Simulation summary

Within harmonic transition-state theory on RPBE//rev-vdW-DF2, loss of one H atom from adsorbed CH2C(CH2)N to the surface, forming CH2C(CH)N* and H*, on Al-terminated CuAl2(001) (θ phase) (remark: the surface itself rearranges) is found to have a log10 k_fwd (s⁻¹) at 200 °C of -7.2, a log10 k_fwd (s⁻¹) at 300 °C of -3.6, a log10 k_fwd (s⁻¹) at 400 °C of -1.1 and a 300 °C reverse rate constant per site at unit coverages, log10(k/s⁻¹) of 4.3.
CHCO(ads) → CH(ads) + CO(ads) on Ni(111) was studied in harmonic transition-state theory on optB88-vdW//rev-vdW-DF2 (remark: the same calculation in rev-vdW-DF2 missed its lab check on barriers), where its log10 k_fwd (s⁻¹) at 200 °C equals 10.3, its log10 k_fwd (s⁻¹) at 300 °C equals 10.9, its log10 k_fwd (s⁻¹) at 400 °C equals 11.2 and its 300 °C reverse rate constant per site at unit coverages, log10(k/s⁻¹) equals 2.7.
Within harmonic transition-state theory on r2SCAN+rVV10//rev-vdW-DF2, the reaction Ru(EtCp)2* → Ru(cyclo[C(CHCH3)CHCHCHCH])(EtCp)* + H* on Al-terminated RuAl(100) (remark: the same calculation in rev-vdW-DF2 missed its lab check on barriers) is found to have a log10 k_fwd (s⁻¹) at 200 °C of 1.1, a log10 k_fwd (s⁻¹) at 300 °C of 3.1, a log10 k_fwd (s⁻¹) at 400 °C of 4.5 and a log10 of the reactive sticking probability at 300 °C of -7.9.
Within harmonic transition-state theory on optB88-vdW//rev-vdW-DF2, the elementary step SiH4(ads) + Cl(ads) → SiH3(ads) + HCl(ads) on the Si-terminated (111) surface of CoSi2 (remark: the same calculation in rev-vdW-DF2 missed its lab check on barriers; an adsorbed state has a lower form, perhaps behind a barrier; only an estimate, as no saddle converged) is found to have a log10 of the forward rate constant in s⁻¹ at 200 °C, per site at unit coverages of 6.6, a log10 of the forward rate constant in s⁻¹ at 300 °C, per site at unit coverages of 7.6 and a log10 of the forward rate constant in s⁻¹ at 400 °C, per site at unit coverages of 8.2.